DFT results

Q: What does RPBE//rev-vdW-DF2 give for CH3C(C)CH adsorbed on Ru(0001) with a precoverage of 2.0 CN nm⁻² (1.02 nm² cell) (remark: the same calculation in rev-vdW-DF2 missed its lab check on clean surfaces)?
A: The formation energy relative to CH4(g) and H2(g) is 4.36 eV and the ΔΔE_ads vs. clean surface (positive = weaker binding) is 0.06 eV.

Q: What does HSE06 (relaxed in HSE06) give for O at an interstitial site in low-density amorphous InGaZnO4, ρ = 5.24 g cm⁻³ (at a site where it rests at charge 0 as a peroxide ion, with O bonded to Ga at 1.93 Å, Zn at 2.25 Å, In at 2.48 Å, and O bonded to Zn at 2.11 Å, In at 2.15 Å, Zn at 2.38 Å, Fermi level at the conduction band minimum, against ½O2) (remark: a learned potential made the glass; not checked against measurements, and a related check on crystals missed; one site in one model; a lower form of another sort isn't counted)?
A: The energy required to form the defect in charge state -1 is -0.14 eV.

Q: What does optB88-vdW//rev-vdW-DF2 give for Mo(110) with adsorbed CH3C(CH)CH2 (remark: the same calculation in rev-vdW-DF2 missed its lab check)?
A: The formation energy relative to CH4(g) and H2(g) is 1.93 eV.

Task: estimate the optB88-vdW//rev-vdW-DF2 result for CNC(CH3)NC on O-precovered Rh(111) (9.9 O/nm²) (1.01 nm² cell) (remark: the same calculation in rev-vdW-DF2 missed its lab check on clean surfaces; the layer rearranges into a higher form than its reference, and a lower one may exist; the search may have missed a lower arrangement of the layer).
Answer: ΔE_form with CH4, NH3 and H2 gases as the energy reference 6.43 eV and ΔΔE_ads vs. clean surface (positive = weaker binding) 1.80 eV